First-principles data

crystal & space group & theory & result & measured \\
\hline
Mg2InSbO6 & R3, No. 146 & r²SCAN & ρ 5.65 g/cm3; energy above the convex hull of competing phases -3 meV per atom; crystal binding energy relative to isolated atoms 4.79 eV per atom & Mg2InSbO6 (rhombohedral Mg3TeO6 type, R-3): density = 5.43 g/cm³ (X-ray density) \\
V-Pt compound VPt8 & I4/mmm, No. 139 & r²SCAN & ρ 19.85 g/cm3; energy above the convex hull of competing phases -31 meV per atom; crystal binding energy relative to isolated atoms 5.86 eV per atom; DOS at the Fermi level 1.05 per eV per atom & - \\
BN & P63/mmc & r²SCAN & ρ 2.21 g/cm3; energy above the convex hull of competing phases -1220 meV per atom; crystal binding energy relative to isolated atoms 6.87 eV per atom & density = 2.2 g/cm³ (hexagonal), cohesive energy = 6.6 eV per atom (hexagonal) \\
AsP & R3m & r²SCAN+rVV10 & ρ 3.24 g/cm3; energy above the convex hull of competing phases 100 meV per atom; crystal binding energy relative to isolated atoms 3.20 eV per atom & - \\
Ta-Co-Ni compound TaCoNi2 & Pmmn, No. 59 & r²SCAN & ρ 12.29 g/cm3; energy above the convex hull of competing phases 4 meV per atom; crystal binding energy relative to isolated atoms 5.76 eV per atom; DOS at the Fermi level 0.39 per eV per atom & - \\
Ca3SbBO3 & P63/mmc & r²SCAN+rVV10 & ρ 3.47 g/cm3; energy above the convex hull of competing phases -37 meV per atom; crystal binding energy relative to isolated atoms 5.67 eV per atom & - \\
Bi2Al2Te5 (bismuth aluminum telluride) & P-3m1, No. 164 & vdW-DF-cx & ρ 7.03 g/cm3; energy above the convex hull of competing phases 98 meV per atom; DOS at the Fermi level 0.43 per eV per atom & - \\
LaZn2PN4 & I-42m, No. 121 & r²SCAN+rVV10 & ρ 6.26 g/cm3; energy above the convex hull of competing phases -67 meV per atom; crystal binding energy relative to isolated atoms 4.73 eV per atom & - \\
ordered Sr0.25Ca0.75O & Pm-3m, No. 221 & r²SCAN & ρ 3.83 g/cm3; energy above the convex hull of competing phases 45 meV per atom; crystal binding energy relative to isolated atoms 5.54 eV per atom & - \\
CoSn & P213 & r²SCAN & ρ 9.28 g/cm3; energy above the convex hull of competing phases 234 meV per atom; crystal binding energy relative to isolated atoms 3.76 eV per atom; DOS at the Fermi level 0.12 per eV per atom & - \\
Sc3RuC4 (scandium ruthenium carbide) & Immm, No. 71 & r²SCAN & ρ 5.13 g/cm3; energy above the convex hull of competing phases -93 meV per atom; crystal binding energy relative to isolated atoms 6.69 eV per atom; DOS at the Fermi level 0.33 per eV per atom & - \\
PbCu2TeS2 & Cmc2_1, No. 36 & r²SCAN & ρ 6.14 g/cm3; energy above the convex hull of competing phases 93 meV per atom; crystal binding energy relative to isolated atoms 3.39 eV per atom; DOS at the Fermi level 0.79 per eV per atom & - \\
TlNbSe2 (thallium niobium selenide) & P-6m2, No. 187 & r²SCAN & ρ 7.50 g/cm3; energy above the convex hull of competing phases 37 meV per atom; crystal binding energy relative to isolated atoms 4.21 eV per atom; DOS at the Fermi level 0.51 per eV per atom & - \\
SiF4 & F-43m, No. 216 & r²SCAN & ρ 1.24 g/cm3; energy above the convex hull of competing phases 47 meV per atom; crystal binding energy relative to isolated atoms 4.97 eV per atom & SiF4 (I-43m): density = 2.18 g/cm³ \\
Ti3Si2 (titanium silicide) & P4/mbm, No. 127 & r²SCAN & ρ 4.38 g/cm3; energy above the convex hull of competing phases 13 meV per atom; crystal binding energy relative to isolated atoms 5.47 eV per atom; DOS at the Fermi level 0.75 per eV per atom & - \\
CsTb2Ag3Se5 (cesium terbium silver selenide) & Cmcm, No. 63 & r²SCAN+rVV10 & ρ 6.78 g/cm3; energy above the convex hull of competing phases -22 meV per atom & - \\
NaLaTiO4 (sodium lanthanum titanium oxide) & P4/nmm, No. 129 & r²SCAN & ρ 4.91 g/cm3; energy above the convex hull of competing phases 2 meV per atom; crystal binding energy relative to isolated atoms 6.25 eV per atom & - \\
SrCeH4 & P4/mmm & r²SCAN & ρ 4.18 g/cm3; energy above the convex hull of competing phases 38 meV per atom; crystal binding energy relative to isolated atoms 3.15 eV per atom; DOS at the Fermi level 0.30 per eV per atom & - \\
BaHgS2 (barium mercury sulfide) & Pmc2_1, No. 26 & r²SCAN & ρ 5.87 g/cm3; energy above the convex hull of competing phases -31 meV per atom; crystal binding energy relative to isolated atoms 3.49 eV per atom & density = 5.92 g/cm³ (measured density) \\
Fe-Co-Ga compound Fe5CoGa2 & P-4m2, No. 115 & r²SCAN & ρ 8.29 g/cm3; energy above the convex hull of competing phases 55 meV per atom; crystal binding energy relative to isolated atoms 4.32 eV per atom; DOS at the Fermi level 0.66 per eV per atom & - \\
Cr-Mn compound CrMn3 & Cm, No. 8 & r²SCAN & ρ 6.11 g/cm3; crystal binding energy relative to isolated atoms 3.13 eV per atom; DOS at the Fermi level 0.56 per eV per atom & - \\
Y2P4O13 & C2/c & r²SCAN & ρ 3.06 g/cm3; energy above the convex hull of competing phases 44 meV per atom; crystal binding energy relative to isolated atoms 5.96 eV per atom & - \\
Nb3Fe3Be2B (niobium iron beryllium boride) & P-62m, No. 189 & r²SCAN & ρ 7.45 g/cm3; energy above the convex hull of competing phases 73 meV per atom; crystal binding energy relative to isolated atoms 5.46 eV per atom; DOS at the Fermi level 0.44 per eV per atom & - \\
Ti4H9 (titanium hydride) & I4/mmm, No. 139 & r²SCAN & ρ 3.86 g/cm3; energy above the convex hull of competing phases 46 meV per atom; crystal binding energy relative to isolated atoms 3.52 eV per atom; DOS at the Fermi level 0.46 per eV per atom & - \\